Mn₂O₁₃V₄ (C2/m, no. 12); r²SCAN+U; formation enthalpy -2.13 eV atom⁻¹
Cu2Hg3S2Cl6 (P-1); r²SCAN+rVV10; calculated minimum direct band gap 0.68 eV
Na2CrF4 (P21/c); r²SCAN+rVV10; formation enthalpy -2.89 eV atom⁻¹
Zn(OH)2 (Pmn21); r²SCAN+rVV10; theoretical density 3.89 g/cm³; atomisation energy per atom 3.68 eV atom⁻¹ [measured: Zn(OH)2 (orthorhombic, P212121): density = 3.053 g/cm³ (298 K)]
NiSe₈V₅ (P2₁/m, no. 11); GGA-PBEsol; theoretical density 6.11 g/cm³; D(EF) 0.61 per eV per atom
CaO₃Re (P1̄, no. 2); r²SCAN; mean atomic volume 12.4 Å3/atom
Fe2O(PO4) (I41md); a study of an altermagnet's splitting in HSE06 (with r²SCAN's k-mesh correction); average altermagnetic splitting ⟨ΔE⟩ from HSE06 0.297 eV
ZnMnO2 (I-42d); DFT-LDA; theoretical density 5.50 g/cm³; D(EF) 0.05 per eV per atom
NbHS2 (P63/mmc); r²SCAN+rVV10; theoretical density 4.31 g/cm³; E_compound − E_competing phases -18 meV atom⁻¹; atomisation energy per atom 4.81 eV atom⁻¹
SSeSr₂ (R3̄m, no. 166); HSE; calculated bandgap 3.16 eV
cubic Ca₂Si; DD-r²SCANH; Eg^dir − Eg (DD-r2SCANH) 0.02 eV
AlMnSi (I4mm, no. 107); r²SCAN; mean atomic volume 11.9 Å3/atom
CaCl₃Na₃ (Pm3̄m, no. 221); r²SCAN+rVV10; theoretical density 1.93 g/cm³; E_compound − E_competing phases 227 meV atom⁻¹; atomisation energy per atom 2.98 eV atom⁻¹
Ba₄Fe₂I₅S₄ (I4/m, no. 87); r²SCAN+rVV10; maximum spin polarization of the current over all directions 0.0 %; maximal altermagnetic spin-splitting energy 0.00 eV; mean altermagnetic band splitting 0.000 eV
In₂Ni₇O₂₆Si₈ (P1, no. 1), compare: mixture; LDA against the same mixture; formation energy with respect to competing phases (LDA) 59 meV atom⁻¹
HNaO₄Rh₂ (P2₁/m, no. 11), spin-restricted; r²SCAN; formation enthalpy -1.16 eV atom⁻¹
TiNbIr3Zn (P4/nmm); r²SCAN; net magnetic moment μ 0.00 Bohr magnetons per atom
FeH₇K₂ (Imm2, no. 44); r²SCAN; Bader charge on H -0.34 e
Co₂NiS₄V (P4̄2m, no. 111); r²SCAN; formation enthalpy -0.67 eV atom⁻¹
Co₃F₁₅Fe₂ (P1̄, no. 2); r²SCAN+U; net magnetic moment μ 0.00 Bohr magnetons per atom
GaMg₂ (P6̄2m, no. 189); GGA-PBE; formation enthalpy -0.14 eV atom⁻¹ [measured: GaMg2 (P-62c): formation enthalpy = -27.2 kJ/mol (derived from measured fusion and liquid mixing enthalpies, fusion and mixing calorimetry)]
NaO₆ReSr₂ (P2₁/c, no. 14); r²SCAN; formation enthalpy -2.53 eV atom⁻¹
AsO₄Yb (Cmcm, no. 63); HSE; calculated bandgap 4.35 eV
La(OH)Se·2H₂O (Amm2, no. 38); r²SCAN+rVV10; calculated bandgap 2.65 eV